HSE06 hybrid DFT predicts that intermetallic MnIn (P6/mmm, no. 191) (ε_[112̄0] = -2%, uniaxial) has a theoretical energy band gap of 0.00 eV.

HSE06 hybrid DFT gives CdBaOPo (P6₃mc, no. 186) a theoretical energy band gap of 1.52 eV.